Formula; Symmetry; Method; Remark; Magnetic moment [Bohr magnetons per atom]
AlMoS5Zr; Imm2; r2SCAN+rVV10; -; 0.00
NiAl2O4; I-42d; r2SCAN; -; 0.00
In2B3; P21/c; r2SCAN; -; 0.00
AlNb3O6; R3m; r2SCAN; the magnetic order is undecided; 0.04
Ba5C2CuO2; Pm; r2SCAN+rVV10; the magnetic order is undecided; 0.04
Mg3SbP; R-3; r2SCAN+rVV10; -; 0.00
Hf12Ir49Re3; I4/mmm; r2SCAN; -; 0.00
Zn4BeO5; I-4; r2SCAN; -; 0.00
Te5VY2; Pbcm; r2SCAN+rVV10; -; 0.00
C3Mn4Sc; P4/mmm; r2SCAN; -; 0.96
SnVO2; Pc; r2SCAN+U+rVV10; the magnetic order is undecided; 0.12
ordered Ge0.75Si0.25; P3m1; r2SCAN; -; 0.00
Cu3FeGaO9Rh3; P3m1; r2SCAN+U+rVV10; the magnetic order is undecided; 0.00
As3Fe4In4O20PTh8; P4mm; r2SCAN; -; 0.00
HfNSc2; R-3m; r2SCAN; the magnetic order is undecided; 0.00
BaInSi2Y3; Pmc21; r2SCAN; the magnetic order is undecided; 0.08
Co2Sb2O5; Pbam; r2SCAN+U+rVV10; -; 0.00
CuGa2RhS5; Pm; r2SCAN+rVV10; -; 0.00
B5Ho8Ir18Os6; Pm-3m; r2SCAN; 4f moments left out; 0.00
Ca2H6Ru; Fm-3m; r2SCAN; -; 0.00
Ca3O5Zn2; Cmc21; r2SCAN; -; 0.00
BaSO4; P4/nmm; r2SCAN+rVV10; -; 0.00
ordered Cs0.5Na0.5Au; R-3m; r2SCAN+rVV10; -; 0.00
CaAlO2; P1; r2SCAN; -; 0.00
CaV3O7; Pnma; r2SCAN+U; the magnetic order is undecided; 0.00
Al2CuGaO5; Pnma; r2SCAN; -; 0.00
Ba2SrWO6; R-3; HSE06; -; 0.00
Cu2TaIr3S8; I-42m; HSE06; -; 0.00
Mn4Pd3Zn; Pmmm; r2SCAN; -; 0.00
Li4RhBeH4; P4mm; r2SCAN; -; 0.00
Hf6N5; P63/mcm; r2SCAN; the magnetic order is undecided; 0.04
Ga4O24Sr7Ta4Ti; P1; r2SCAN; -; 0.00